First-principles data

At the DFT-r2SCAN level, Zr3Ni4As4 in Pm shows an elastic constant (C44) of 79.7 GPa, an elastic constant (C55) of 55.0 GPa, an elastic constant (C66) of 75.9 GPa, an elastic constant (C15) of -3.3 GPa, an elastic constant (C25) of -2.7 GPa and an elastic constant (C35) of -12.5 GPa.
At the DFT-r2SCAN level, Y6Mg5Sn in Cmmm shows a unscreened plasma energy of free electrons of 2.70 eV, a least unscreened plasma energy over polarisations of 2.36 eV, a lowest plasmon of 11.92 eV, a plasmonic quality −ε1/ε2 at 633 nm of 0.12, a sunlight absorbed by an opaque piece of 45 % and a daylight through a 10 nm film of 27 %.
According to r2SCAN+rVV10 shifted to the HSE06 gap, Sr2AgP in R-3m has a refractive index at 589 nm (across c) of 4.05 and a refractive index at 589 nm (along c) of 3.94.
At the DFT-r2SCAN level, CaLaGa3 in Cmcm shows an absorption of a small sphere in water (400 to 700 nm) of 17 μm²/μm³ and an absorption of a small sphere in water (700 to 1350 nm) of 6.4 μm²/μm³.
According to r2SCAN shifted to the HSE06 gap, Fe2VSe4 in Cm has a refractive index at 589 nm (nearly perpendicular to the bc plane) of 3.17, a refractive index at 589 nm (along b) of 3.47 and a refractive index at 589 nm (at 5° from c) of 3.61.
At the DFT-r2SCAN level, ZrCd in P4/nmm shows an electrons per atom (filled shells, Zr 4d) of 3.3, a band centre from the Fermi level (filled shells, Zr 4d) of -1.47 eV, an electrons per atom (filled shells, Cd 4d) of 10 and a band centre from the Fermi level (filled shells, Cd 4d) of -9.22 eV.
According to DFT-r2SCAN, La2PtSn2 in C2/m has a formation energy of -1.05 eV/atom.
At the DFT-r2SCAN level, VNi2Ru in P4/mmm shows a field gradient Vzz (V) of 1.00 ×10²¹ V/m², a field gradient's asymmetry (V) of 0.00, a quadrupole coupling size (V) of 1.26 MHz, a highest NQR line (V) of 0.271 MHz, a field gradient Vzz (Ni) of 2.80 ×10²¹ V/m² and a field gradient's asymmetry (Ni) of 0.60.
According to DFT-r2SCAN, SrYPt2As2 in P6_3/mmc has a plasma frequency of 3.89 eV, a rms Fermi velocity of 6.42 ×10⁵ m/s, a resistivity times mean free path of 23.0 ×10⁻¹⁶ Ω m², a lowest plasma frequency of 1.46 eV, a highest plasma frequency of 4.66 eV and a resistivity times mean free path along best axis of 17.2 ×10⁻¹⁶ Ω m².
At the DFT-r2SCAN level, WNi5Cu2 in I4/mmm shows a nearest neighbours (Ni–Cu) of 2.49 Å, a nearest neighbours (Ni–Ni) of 2.50 Å and a nearest neighbours (W–Ni) of 2.50 Å.
At the DFT-r2SCAN level, CaPd3P2 in C2/m shows a volume of 16.6 Å³/atom.
According to DFT-r2SCAN, CaPdGa4 in Pmma has a permittivity at 633 nm (ε1) of -11 and a permittivity at 633 nm (ε2) of 36.
According to DFT-r2SCAN, LaCo2Zn3 in Pmma has an electrons per atom (filled shells, La 5d) of 2.9, a band centre from the Fermi level (filled shells, La 5d) of -2.33 eV, an electrons per atom (filled shells, La 4f) of 0.2, a band centre from the Fermi level (filled shells, La 4f) of -1.59 eV, an electrons per atom (filled shells, Co 3d) of 7.9 and a band centre from the Fermi level (filled shells, Co 3d) of -2.08 eV.
At the r2SCAN+rVV10 level, Ba4NpS6 in R-3c shows a mean electron effective mass of 3.80 m_e.
According to r2SCAN+U, SrGaUO5 in C2/c has an energy above hull of 20 meV/atom and a density of 6.41 g/cm³.
According to DFT-r2SCAN, BiCuNiSe3 in P2_12_12_1 has a mean Bader charge (Bi) of 0.97 e, a mean Bader charge (Cu) of 0.43 e, a mean Bader charge (Ni) of 0.34 e and a mean Bader charge (Se) of -0.58 e.
According to DFT-HSE06, LiNiAcF6 in P312 has a sizes of the largest moments within atomic spheres (Ni) of 1.76 μB.
According to r2SCAN+rVV10 shifted to the HSE06 gap, V2Se9 in C2/c has a computed onset above band gap of 0.18 eV, an onset of direct absorption at 10 per μm of 2.25 eV, a direct absorption at 589 nm of 4.0 per μm and an efficiency of an ideal solar cell 0.5 μm thick by direct absorption of 23.4 %.
At the DFT-r2SCAN level, AgBi6O4(AsO4)4 in P-1 shows a site moments (Ag) of 0.46 μB.
At the DFT-r2SCAN level, SrIr2In9 in P6/mmm shows a plasma frequency of 2.92 eV, a rms Fermi velocity of 6.87 ×10⁵ m/s, a resistivity times mean free path of 41.5 ×10⁻¹⁶ Ω m², a lowest plasma frequency of 2.68 eV, a highest plasma frequency of 3.36 eV and a resistivity times mean free path along best axis of 32.7 ×10⁻¹⁶ Ω m².
According to r2SCAN+rVV10, BaAsSe3 in P2_1/c has an elastic constant (C44) of 19.8 GPa, an elastic constant (C55) of 18.9 GPa, an elastic constant (C66) of 10.9 GPa, an elastic constant (C15) of -4.3 GPa, an elastic constant (C25) of 0.9 GPa and an elastic constant (C35) of 1.4 GPa.
According to DFT-r2SCAN, ScCo4Sb2 in P4_2/mnm has a net magnetic moment of 0.88 μB/atom.
At the r2SCAN+rVV10 level, Cu3NpCl8 in P-1 shows a magnetisation of 0.086 T and a spin polarisation at Fermi level of 100 %.
At the DFT-r2SCAN level, Na3ZnB5O10 in P21/c shows a mean electron effective mass of 0.56 m_e.
At the DFT-r2SCAN level, Sc12Co5Sb in Immm shows an electrons per atom (filled shells, Sb 5p) of 4.1 and a band centre from the Fermi level (filled shells, Sb 5p) of -3.41 eV.
According to DFT-r2SCAN, InSn4Bi in C2/m has a reflectance (450 nm) of 81 %, a reflectance (550 nm) of 83 %, a reflectance (633 nm) of 83 % and a reflectance (650 nm) of 83 %.
At the r2SCAN+rVV10 level, Rb2Hg2PdBr4Cl4 in C2/m shows an electrons per atom (filled shells, Br 4p) of 5.5, a band centre from the valence band top (filled shells, Br 4p) of -2.15 eV, an electrons per atom (filled shells, Cl 3p) of 5.5 and a band centre from the valence band top (filled shells, Cl 3p) of -2.39 eV.
According to r2SCAN+rVV10, zinc hypophosphite (Zn(H2PO2)2) in Pmma has a mean Bader charge (Zn) of 1.47 e, a mean Bader charge (H) of -0.57 e, a mean Bader charge (P) of 3.43 e and a mean Bader charge (O) of -1.51 e.
At the r2SCAN+U shifted to the HSE06 gap level, Sr3Co3O8 in Cm shows a refractive index at 589 nm (nearly perpendicular to the bc plane) of 2.78, a refractive index at 589 nm (at 9° from c) of 2.96 and a refractive index at 589 nm (along b) of 3.19.
At the DFT-r2SCAN level, Cs2NaAsO4 in P2_1/m shows an elastic constant (C44) of 16.9 GPa, an elastic constant (C55) of 21.2 GPa, an elastic constant (C66) of 7.6 GPa, an elastic constant (C15) of -0.3 GPa, an elastic constant (C25) of 1.8 GPa and an elastic constant (C35) of 3.8 GPa.
According to DFT-r2SCAN, Ta4Mo3Ir in Pmmm has a states at Fermi level with spin-orbit coupling of 0.57 per eV per atom.
According to r2SCAN+rVV10, K2MgCdSb2 in P-4m2 has a mean Bader charge (K) of 0.75 e, a mean Bader charge (Mg) of 1.55 e, a mean Bader charge (Cd) of 0.16 e and a mean Bader charge (Sb) of -1.61 e.